Computed values

Within r²SCAN with spin–orbit coupling, C12H9ClN4O6 (P21) is found to have a VB spin splitting of 0.00 meV and a conduction-band spin splitting of 0.00 meV. Fr3Mg2F7 (I4/mmm) was studied in r²SCAN with spin–orbit coupling, where its VB spin splitting equals 0.00 meV, its VB spin-splitting coefficient α equals 0.00 eV Å, its conduction-band spin splitting equals 0.00 meV and its conduction-band spin-splitting coefficient α equals 0.00 eV Å. NaBiSn2Br8 (P2/m) was studied in r²SCAN with spin–orbit coupling, where its VB spin splitting equals 0.00 meV, its VB spin-splitting coefficient α equals 0.00 eV Å, its conduction-band spin splitting equals 0.00 meV and its conduction-band spin-splitting coefficient α equals 0.00 eV Å. Ag2MoO2F4 (C2/m) was studied in r²SCAN with spin–orbit coupling, where its VB spin splitting equals 0.00 meV, its VB spin-splitting coefficient α equals 0.00 eV Å, its conduction-band spin splitting equals 0.00 meV and its conduction-band spin-splitting coefficient α equals 0.00 eV Å. Within r²SCAN with spin–orbit coupling, Cu2GaAlS4 (I-42m) is found to have a VB spin splitting of 0.00 meV, a VB spin-splitting coefficient α of 0.07 eV Å, a conduction-band spin splitting of 0.00 meV and a conduction-band spin-splitting coefficient α of 0.06 eV Å. Cd2O(OH)2 (P-3m1) was studied in r²SCAN with spin–orbit coupling, where its VB spin splitting equals 0.00 meV, its VB spin-splitting coefficient α equals 0.00 eV Å, its conduction-band spin splitting equals 0.00 meV and its conduction-band spin-splitting coefficient α equals 0.00 eV Å. Within r²SCAN with spin–orbit coupling, Sr2OBr2 (Ibam) is found to have a VB spin splitting of 0.00 meV, a VB spin-splitting coefficient α of 0.00 eV Å, a conduction-band spin splitting of 0.00 meV and a conduction-band spin-splitting coefficient α of 0.00 eV Å. Ag3Mg2P5O16 (P2/c) was studied in r²SCAN with spin–orbit coupling, where its VB spin splitting equals 0.00 meV, its VB spin-splitting coefficient α equals 0.00 eV Å, its conduction-band spin splitting equals 0.00 meV and its conduction-band spin-splitting coefficient α equals 0.00 eV Å. Within r²SCAN with spin–orbit coupling, Rb2BO2(OH) (Pnma) is found to have a VB spin splitting of 0.00 meV, a VB spin-splitting coefficient α of 0.00 eV Å, a conduction-band spin splitting of 0.00 meV and a conduction-band spin-splitting coefficient α of 0.00 eV Å. Within r²SCAN with spin–orbit coupling, C6H6BBrO2 (P-1) is found to have a VB spin splitting of 0.00 meV, a VB spin-splitting coefficient α of 0.00 eV Å, a conduction-band spin splitting of 0.00 meV and a conduction-band spin-splitting coefficient α of 0.00 eV Å. C18H14ClNO4 (P-1) was studied in r²SCAN with spin–orbit coupling, where its VB spin splitting equals 0.00 meV, its VB spin-splitting coefficient α equals 0.00 eV Å, its conduction-band spin splitting equals 0.00 meV and its conduction-band spin-splitting coefficient α equals 0.00 eV Å. Within r²SCAN with spin–orbit coupling, Ba2SrMoO6 (C2/m) is found to have a VB spin splitting of 0.00 meV, a VB spin-splitting coefficient α of 0.00 eV Å, a conduction-band spin splitting of 0.00 meV and a conduction-band spin-splitting coefficient α of 0.00 eV Å.